compound & space group & system & theory & distance between Os and its closest neighboring atom in the bulk [angstrom] & Löwdin partial charge of Os in bulk material [e] \\
\hline
tungsten (W) & Im-3m, no. 229 & Os_W at the 71° mixed 1/2⟨111⟩ dislocation, b = 1/2⟨111⟩, line direction ⟨111⟩, slip plane (110), defect spacing of 8.2 Å along the line & PBEsol & 2.74 & 0.26 \\